DFT results

Within PET-MAD-S 1.6 (machine-learned potential), F6 Ra1 Rb1 (space group P-3, #147) is found to have a vt (polycrystal) of 1.838 km s⁻¹ and a θD from the mean sound velocity of 240.9 K. Co1 La1 Pt3 Rh1 (space group Imma, #74) was studied in DFT (PBEsol) (remark: not the ground state), where its vt (polycrystal) equals 2.305 km s⁻¹ and its θD from the mean sound velocity equals 298.0 K. Within DFT (PBEsol), Co1 Sb1 Sr1 (space group P63/mmc, #194) (on the lattice of SrPdSb) is found to have a vt (polycrystal) of 2.036 km s⁻¹ and a θD from the mean sound velocity of 225.9 K. Ba1 Pb2 Sr1 Te4 (space group P2/m, #10) was studied in DFT (PBEsol), where its vt (polycrystal) equals 1.779 km s⁻¹ and its θD from the mean sound velocity equals 178.0 K. Within PET-OMat-S (machine-learned potential), S2 Sc1 Sr1 (space group Imma, #74) (C2/m order) is found to have a vt (polycrystal) of 3.392 km s⁻¹ and a θD from the mean sound velocity of 398.0 K. Al1 B1 Ga4 P6 (space group P3m1, #156) was studied in DFT (r2SCAN), where its vt (polycrystal) equals 4.041 km s⁻¹ and its θD from the mean sound velocity equals 500.9 K. ordered Hf0.75Zr0.25Ru (space group C2/m, #12) was studied in PET-OMAD-S (machine-learned potential), where its vt (polycrystal) equals 2.690 km s⁻¹ and its θD from the mean sound velocity equals 350.4 K. Cu2 S2 Se2 Sn1 Zn1 (space group P1, #1) (P1 order with 50% unlike pairs) was studied in PET-OMat-S (machine-learned potential), where its vt (polycrystal) equals 2.253 km s⁻¹ and its θD from the mean sound velocity equals 267.7 K. CrFe2Ni5 (space group I4/mmm) was studied in DFT (r2SCAN) (remark: doubtful: it relaxed to a cell whose proportions differ from the given one's by over 8%), where its vt (polycrystal) equals 3.129 km s⁻¹ and its θD from the mean sound velocity equals 462.1 K. Within PET-OMat-S (machine-learned potential), MgCdHgS3 (space group C222) is found to have a vt (polycrystal) of 1.949 km s⁻¹ and a θD from the mean sound velocity of 222.0 K. Al8 Fe4 Zr1 (space group I4/mmm, #139) (at 5 GPa) was studied in DFT (r2SCAN), where its vt (polycrystal) equals 4.617 km s⁻¹ and its θD from the mean sound velocity equals 637.0 K. Within PET-OMAD-S (machine-learned potential), Ge1 S4 Sc2 (space group Cccm, #66) is found to have a vt (polycrystal) of 3.487 km s⁻¹ and a θD from the mean sound velocity of 425.1 K. Cd2 Cs1 H3 O10 S2 (space group C2/m, #12) was studied in DFT (PBEsol), where its vt (polycrystal) equals 2.144 km s⁻¹ and its θD from the mean sound velocity equals 304.3 K. Within DFT (PBEsol), SbInO3 (space group Pnma) is found to have a vt (polycrystal) of 2.794 km s⁻¹ and a θD from the mean sound velocity of 392.6 K. B1 Ga1 N2 (space group P-4m2, #115) was studied in optB88-vdW, where its vt (polycrystal) equals 5.743 km s⁻¹ and its θD from the mean sound velocity equals 919.7 K. AlIn5P6 (space group P31m) was studied in DFT (PBEsol), where its vt (polycrystal) equals 2.749 km s⁻¹ and its θD from the mean sound velocity equals 314.6 K. Within DFT (r2SCAN), Co2 Pt7 (space group P-31m, #162) is found to have a vt (polycrystal) of 2.220 km s⁻¹ and a θD from the mean sound velocity of 303.4 K. Bi1 La2 O4 Te2 Y1 (space group Amm2, #38) was studied in DFT (r2SCAN), where its vt (polycrystal) equals 2.097 km s⁻¹ and its θD from the mean sound velocity equals 253.1 K. Ge2 O8 Si1 Sn1 (space group Cmmm, #65) was studied in DFT (PBEsol), where its vt (polycrystal) equals 4.655 km s⁻¹ and its θD from the mean sound velocity equals 723.1 K. Bi2 Cs4 K1 Rb1 (space group P-6, #174) was studied in MACE-MPA-0 (machine-learned potential), where its vt (polycrystal) equals 0.965 km s⁻¹ and its θD from the mean sound velocity equals 83.58 K. Cu2 S1 Se3 Si1 Zn1 (space group Cc, #9) was studied in PET-OMAD-S (machine-learned potential), where its vt (polycrystal) equals 2.440 km s⁻¹ and its θD from the mean sound velocity equals 300.3 K. Fe6 Pd1 Pt1 (space group C2/m, #12) (C2/m order) was studied in EAM (force field), where its vt (polycrystal) equals 1.996 km s⁻¹ and its θD from the mean sound velocity equals 290.2 K. Within PET-OMat-S (machine-learned potential), Ag1 Hg1 Li1 S3 Sn1 Te1 (space group Cc, #9) is found to have a vt (polycrystal) of 1.531 km s⁻¹ and a θD from the mean sound velocity of 170.8 K. Within DFT (PBEsol), Cr1 Fe5 Tl2 (space group I4/mmm, #139) is found to have a vt (polycrystal) of 2.208 km s⁻¹ and a θD from the mean sound velocity of 306.9 K.